La4Al3In (C2/m) by DFT-r2SCAN → bulk modulus B 54 GPa
CaIn2Sb (P4/mmm, #123), at the lattice parameters of CaIn2Bi by DFT-PBEsol → bulk modulus B 35 GPa
InB4N5 (I-4, #82) by DFT-PBEsol → bulk modulus B 304 GPa
CaAl2Te4 (I422) by PET-OMAD-S (machine-learned potential) → bulk modulus B 29 GPa
Lu2CN2O2 (P-3m1, #164) by DFT-r2SCAN → bulk modulus B 141 GPa
Co6In5Al (Cmmm, #65) by DFT-PBEsol → bulk modulus B 155 GPa
Fe2Co5 (R-3m, #166) by SevenNet-0 (machine-learned potential) → bulk modulus B 218 GPa
HfP2O6F2 (P-3m1) by SevenNet-l3i5+D3(BJ) (machine-learned potential) → bulk modulus B 37 GPa
Ti4WN5 (I4/mmm, #139) by MACE-MPA-0 (machine-learned potential) → bulk modulus B 270 GPa
W5TiN6 (P3m1) by MACE-MPA-0 (machine-learned potential) → bulk modulus B 186 GPa
Ga2Al4AsBi5 (P3m1, #156), at the lattice parameters of Ga2Al4AsSb5 by DFT-r2SCAN → bulk modulus B 66 GPa
HgTlAsSe (R3m, #160) by PET-OMAD-S (machine-learned potential) → bulk modulus B 48 GPa
Hf4Pt3Co (Pm, #6) by SevenNet-0 (machine-learned potential) → bulk modulus B 159 GPa
Cu2Ag (I4/mmm), on the lattice of Pd2Ag by EAM (force field) → bulk modulus B 86 GPa
ZrNb2Mn3 (I4/mmm) by MACE-MPA-0 (machine-learned potential) → bulk modulus B 189 GPa
TiV2C2 (Immm, #71) by DFT-PBEsol → bulk modulus B 217 GPa
HfFeRhIn (F-43m, #216) by DFT-PBEsol → bulk modulus B 191 GPa
TiInCl6 (R-3, #148) by SevenNet-l3i5 (machine-learned potential) → bulk modulus B 18 GPa
A15 Nb3Au by HSEsol → bulk modulus B 207 GPa
GaAl4Sb2As3 (I-4m2, #119) by DFT-PBEsol → bulk modulus B 64 GPa
Ba2SnBi2 (Immm) by MACE-MPA-0 (machine-learned potential) → bulk modulus B 32 GPa
IrCo (Pm-3m) by DFT-r2SCAN (remark: not the ground state) → bulk modulus B 256 GPa
Zr4Ni4LiAg (P4/mbm, #127) by PET-OMat-S (machine-learned potential) → bulk modulus B 114 GPa
CoRuAs (F-43m, #216) by DFT-PBEsol → bulk modulus B 215 GPa
Cs2AgSiBr5Cl (I4mm, #107) by DFT-PBEsol → bulk modulus B 30 GPa
CaTiH4 (R-3m, #166), at the lattice parameters of SrTiH4 by MACE-MPA-0 (machine-learned potential) → bulk modulus B 38 GPa
Li2Al2GeO6 (C2/m) by SevenNet-l3i5 (machine-learned potential) → bulk modulus B 113 GPa
Mg3Hg2Se5 (I-4m2) by MACE-MPA-0 (machine-learned potential) → bulk modulus B 41 GPa
ordered Hf0.5Zr0.5O2 (Pm, #6) by WC → bulk modulus B 241 GPa
ScFeBC (P4/nmm, #129) by MACE-MPA-0 (machine-learned potential) → bulk modulus B 127 GPa
C7H6N4Te (P-1, #2) by rVV10 (remark: doubtful: the cell isn't fully relaxed) → bulk modulus B 13 GPa
MgLa3O (Pmmm, #47) by DFT-r2SCAN → bulk modulus B 44 GPa